Simulation summary

[RPA@r2SCAN] Re3S4Se2 [P3m1, no. 156]: formation enthalpy = -0.27 eV per atom
[DFT-r2SCAN] MgPbS3Sn [P3m1, no. 156]: formation enthalpy = -0.85 eV per atom
[rev-vdW-DF2] GeIrMoRe [F-43m, no. 216]: formation enthalpy = 0.25 eV per atom
[DFT-HSE06] Li2Na2Rb3Te4Tl [Fmm2, no. 42]: formation enthalpy = -1.02 eV per atom
[RPA@r2SCAN] MgNbRuAl [F-43m] (remark: doubtful: it includes the strain energy of another functional's geometry): formation enthalpy = -0.34 eV per atom
[DFT-PBEsol] RhPt5Ru4 [P4/mmm]: formation enthalpy = 0.05 eV per atom
[DFT-PBEsol] Mg5Pd3 [Cmmm]: formation enthalpy = -0.52 eV per atom
[DFT-PBEsol] Be2SnSiP4 [I-4]: formation enthalpy = -0.29 eV per atom